According to HSE06@PBE, a sheet of boron nitride (BN) (Fmm2, no. 42) (N = 5 layers) has an IP of 6.68 eV.
At the SCAN level, the (1 1 0) facet of aluminum nitride (AlN) (F4̄3m, no. 216) (4.7 Å thick film) (remark: doubtful: it includes the strain energy of another functional's geometry) shows a surface energy σ of 2.60 J/m^2.
According to GW (G₀W₀@PBE), InScN₂ (Pmmn, no. 59) has a computed band gap of 2.86 eV.
According to GGA-PBE, zirconium titanate (ZrTiO₄) (Pmma, no. 51) has a formation energy of -3.28 eV/atom. Experimentally, ZrTiO4 (Pbcn) has a formation enthalpy of -2024.1 kJ/mol (298 K).
According to r²SCAN, the ZnPbS₂ (112̄0) surface (R3m, no. 160) (3.9 Å thick film) has a mean nearest-neighbour distance of 2.363 Å, a slab thickness d between the centres of the outermost atoms of 2.162 Å and a shortest interatomic contact of 2.249 Å.
According to optB88-vdW, a sheet of MoWSe₄ (Pmma, no. 51) (N = 4 layers) has an IP of 5.08 eV.
According to HSE06@PBE, the KCsS (1 1 0) surface (F4̄3m, no. 216) (5.5 Å thick film) has a computed band gap of 2.60 eV.
According to r²SCAN, Mo₃WTa₂C₃N₃ (P31m, no. 157) has a formation energy of -0.48 eV/atom.
At the PBE+D4 level, a neutral Ga-on-Se antisite (site 2 of 2) in Ga2SeS (P3m1) (32-atom cell, from the pure elements) (remark: doubtful: it includes the strain energy of another functional's geometry) shows a formation enthalpy of 3.10 eV.
According to MACE-MPA-0 (machine-learned potential), Si3Ge2Sn (Imm2) has a volume of 23.5 Å^3/atom.
According to PBE+D3, the Liᵢ⁰ defect in antimony sulfoiodide (SbSI) (Pnma, no. 62) (supercell size: 24 atoms, reference: pure elements) (remark: doubtful: it includes the strain energy of another functional's geometry) has a formation enthalpy of -0.61 eV.
At the GGA-PBEsol level, Ta₄As₃P (C2, no. 5) shows a theoretical density of 12.18 g/cm^3, a mean nearest-neighbour distance of 2.560 Å, a lattice constant a of 4.817 Å, a unit-cell parameter b of 11.51 Å, a cell length c of 4.816 Å and an angle β between the conventional lattice vectors a and c of 90.27 degrees.